Simulation summary

HISS+SOC predicts that TaSc₂C₂ [No. 15] (-3% biaxial strain in the (001) plane) has a calculated band-gap energy of 0.0 eV.
HSE06 gives Ag5Cu3 [I4mm] (-3% uniaxial strain along [100]) a calculated band-gap energy of 0.0 eV.
DD-RSH-CAM gives Mg3SnSi2O8 [C2/m] (+2% biaxial strain in the (100) plane, other dimensions held) a calculated band-gap energy of 4.4 eV.
TASK gives AgSe [No. 87] (-2.4% uniaxial strain along [001]) a calculated band-gap energy of 0.0 eV.